crystal & case & method & remark & result \\
\hline
OH-terminated amorphous HfO$_{2}$ (6.7 OH nm⁻²) & reaction O-H* + MoCp2H2 → O-MoH(C5H5)2* + H2 (MoCp2H2 = bis(cyclopentadienyl)dihydridomolybdenum), surface cell area 1.19 nm² & HSE06-D3(BJ)//r2SCAN+rVV10 & r2SCAN+rVV10 missed its lab check on barriers; one patch of a glass that a learned potential made & activation barrier (from the adsorbed state) 2.40 eV; transition-state energy (relative to the separated reactants) 0.79 eV \\
bare TiN(100) & tricarbonyl(trimethylenemethane)ruthenium adsorbed on a full inhibitor layer of trimethoxy(phenyl)silane (bound by SiPh(OMe)3 → SiC8H11O2* + CH3O*; 1.1 per nm²), 1.78 nm² cell, gas at 10 Pa & transition-state theory on optB88-vdW//r2SCAN+rVV10 & not checked against measurements; the adsorbed precursor has a lower state, perhaps behind a barrier; with estimated vibrations & log10 of the equilibrium fractional coverage by the intact molecule, ignoring reactions (250 °C) -6.3 \\
OH-terminated amorphous SiO$_{2}$ (4.1 OH nm⁻²) & reaction O-[C3H9Si]* + Ru(EtCp)(dmpd) → O-Ru(EtCp)* + [C3H9Si]dmpd (Ru(EtCp)(dmpd) = (2,4-dimethylpentadienyl)(ethylcyclopentadienyl)ruthenium) at a full inhibitor layer of (dimethylamino)trimethylsilane (bound by SiMe3(NMe2) + H* → SiC3H9* + C2H7N; 2.8 per nm²), less one molecule per cell,, at a gas pressure of 10 Pa, in a 1.45 nm² simulation cell & transition-state theory on HSE06-D3(BJ)//r2SCAN+rVV10 & not checked against measurements; a higher saddle may lie on the way; from a constrained structure, not a true saddle; one patch of a glass that a learned potential made; the slab has a lower form; with estimated vibrations & log10 of the rate constant of the reaction from the adsorbed state in s⁻¹ (250 °C) -15.6 \\
hydroxylated m-ZrO$_{2}$($\bar{1}$11) with 4.5 bridging OH/nm² & MoCl5 adsorbed on a full inhibitor layer of ethanol (bound by EtOH + OH* → C2H5O* + H2O; 4.5 per nm²), less one molecule per cell,, at a gas pressure of 10 Pa, in a 1.33 nm² simulation cell & transition-state theory on HSE06-D3(BJ)//r2SCAN+rVV10 & not checked against measurements; with estimated vibrations & log10 of the equilibrium fractional coverage by the intact molecule, ignoring reactions (400 °C) -0.1 \\
clean distorted cubic-phase TaN(100) & reaction Hf(NEtMe)4 → C12H31HfN4* + H* (by C-H scission, on the surface's metal atoms; Hf(NEtMe)4 = tetrakis(ethylmethylamido)hafnium), surface cell area 1.54 nm² & RPBE//r2SCAN+rVV10 & not checked against measurements; a structure isn't fully relaxed; its electronic state is in doubt; the ideal slab's distortion is peculiar to this cell & reaction energy (from the separated reactants to the adsorbed products, with the surface annealed) -0.15 eV \\
bare W(110) & MoOCl4 adsorbed on a full inhibitor layer of butanethiol (bound by BuSH → C4H9S* + ½ H2; 6.1 per nm²), 1.48 nm² cell & r2SCAN+rVV10 & the adsorbed precursor is ionized, so this holds only at about one per cell & shortest distance from the molecule's Mo to an inhibitor's H 2.74 Å; height of the precursor's Mo above the undisturbed layer's top heavy atom 3.3 Å; net Bader charge of the adsorbed molecule -0.72 e \\
OH-terminated amorphous Al$_{2}$O$_{3}$ (7.2 OH nm⁻²) & reaction O-H* + WCl5 → O-WCl4* + HCl at a full inhibitor layer of bis(dimethylamino)dimethylsilane (bound by SiMe2(NMe2)2 + H* → SiC4H12N* + C2H7N; 1.8 per nm²), at a gas pressure of 10 Pa, in a 1.11 nm² simulation cell & transition-state theory on r2SCAN+rVV10 & not checked against measurements; from a constrained structure, not a true saddle; one patch of a glass that a learned potential made; the slab has a lower form; the top may be a constrained point on the way into the layer; with estimated vibrations & log10 of the prefactor of the reaction from the adsorbed state in s⁻¹ (400 °C) 14.2 \\
native cobalt oxide, modelled as wurtzite CoO(0001) with 5.7 bridging OH/nm² & reaction C2H5O* → C2H4O + H* at a full inhibitor layer of ethanol (bound by EtOH + OH* → C2H5O* + H2O; 5.7 per nm²), surface cell area 1.40 nm² & r2SCAN+rVV10 & an unconfirmed saddle; the saddle may be that of another motion & Bader charge of the reacting C atom at the transition state 0.96 e; Bader charge of the reacting H atom at the transition state -0.46 e \\
4H-SiC(0001), with one OH on each top Si atom & reaction O-H* + Ru(PhEt)(Et-chd) → O-Ru(PhEt)(Et-chd·H)* (Ru(PhEt)(Et-chd) = (1-ethyl-1,4-cyclohexadiene)(ethylbenzene)ruthenium), 0.98 nm² cell, gas at 10 Pa & transition-state theory on rev-vdW-DF2//r2SCAN+rVV10 & this method missed its lab check on sticking probabilities; a lower path may exist; crowded by its periodic images; on the hexagonally stacked one of this polytype's two terraces; the product can fall back, so it assumes a further step that takes 1 s & log10 of the net rate per site in s⁻¹, ignoring competing reactions (150 °C) -23.6; log10 of the net rate per site in s⁻¹, ignoring competing reactions (250 °C) -22.0; log10 of the net rate per site in s⁻¹, ignoring competing reactions (350 °C) -20.9; log10 of the net rate per site in s⁻¹, ignoring competing reactions (450 °C) -20.1 \\
clean (001) surface of C54-type TiSi$_{2}$ & MoO2Cl2 adsorbed on a full inhibitor layer of bis(dimethylamino)dimethylsilane (bound by SiMe2(NMe2)2 → SiC4H12N* + C2H6N*; 1.3 per nm²), at a gas pressure of 10 Pa, in a 1.57 nm² simulation cell & transition-state theory on rev-vdW-DF2//r2SCAN+rVV10 & not checked against measurements; the slab has a lower form; with estimated vibrations & log10 of the equilibrium fractional coverage by the intact molecule, ignoring reactions (400 °C) 0.0 \\
Pt (111), bare & reaction Hf(NMe2)4 → C8H23HfN4* + H* (by C-H scission; Hf(NMe2)4 = tetrakis(dimethylamido)hafnium) at a full inhibitor layer of butanal (bound by butanal → C4H7O* + ½ H2; 5.4 per nm²), less one molecule per cell,, at a gas pressure of 10 Pa, in a 1.67 nm² simulation cell & transition-state theory on r2SCAN+rVV10 & not checked against measurements; a product has no bond to the surface, and might desorb; the reference layer relaxed to a lower form; with estimated vibrations & log10 of the reverse rate constant in s⁻¹ (250 °C) 7.8 \\
Ru (10$\bar{1}$0), bare & reaction Hf(NMe2)4 → C8H23HfN4* + H* (by C-H scission; Hf(NMe2)4 = tetrakis(dimethylamido)hafnium) at a full inhibitor layer of (dimethylamino)trimethylsilane (bound by SiMe3(NMe2) → SiC5H14N* + ½ H2; 2.2 per nm²), less one molecule per cell,, surface cell area 0.92 nm² & r2SCAN+rVV10 & r2SCAN+rVV10's magnetism here may be an artefact & Bader charge of the reacting Ru atom at the transition state 0.04 e; Bader charge of the reacting C atom at the transition state 0.24 e; Bader charge of the reacting H atom at the transition state -0.05 e \\